Calculated properties

HSE06 gives BaO$_3$S (P2$_1$/m) a calculated E$_{gap}$ of 5.90 eV.

PBEsol+U predicts that CsLiMnTe2 (I-4m2) (+1.6% biaxial strain in the (001) plane, other dimensions held) (remark: not the ground state) has a calculated E$_{gap}$ of 1.68 eV.

HSE06 gives Ag$_3$In$_2$Ni (Pm) (remark: doubtful: it relaxed to a cell whose proportions differ from the given one's by over 8%) a calculated E$_{gap}$ of 0.00 eV.

PBEsol+DMFT gives Ti2HfN3 (Immm) a calculated E$_{gap}$ of 0.00 eV.

r2SCAN predicts that TeTi$_5$ (C2/m) has a calculated E$_{gap}$ of 0.00 eV.

PBEsol predicts that CdCl$_6$Sn (R-3) has a calculated E$_{gap}$ of 1.93 eV.

HSE06 predicts that Ga3InAsSb2P (Pm) has a calculated E$_{gap}$ of 0.64 eV.

revPBE0+SOC gives Cs$_2$F$_6$Zr (P-3m1) a calculated E$_{gap}$ of 10.02 eV.